Calculated properties

Calculations on Ir4Pt in I4/m with MS-PBEl yield a V/N of 14.1 Å³ per atom. With GGA-PBEsol, we obtain for Al3GaS4Te2 in Cm (remark: doubtful: two programs disagree under PBEsol) a V/N of 25.0 Å³ per atom.